Computed values

MoTiSe3Te (P2_1/m) (uniaxial [100] strain of +1%) was studied in rev-vdW-DF2, where its volume equals 22 Å^3/atom.

SnC (P6_3mc) was studied in MACE-MPA-0 (machine-learned potential), where its volume equals 16 Å^3/atom.

Within PBEsol, Pt3In2 (P63/mmc) (-0.75% uniaxial strain along [0001]) is found to have a volume of 18 Å^3/atom.

AgInAsCl (I2_12_12_1) was studied in PET-OMat-S (machine-learned potential), where its volume equals 30 Å^3/atom.